DFT results

1. Ru (space group P63/mmc), interstitial-substitutional C-Cl pair, with Cl replacing Ru and displaced from the ideal lattice site,, 96-atom host supercell: RPBE on rescaled r2SCAN geometries (remark: not checked against measurements; may include binding to the vacancy beside Cl; the interaction reaches far, so further shells and periodic images may matter) binding energy of the lowest-energy configuration found (positive = attractive) 0.479 eV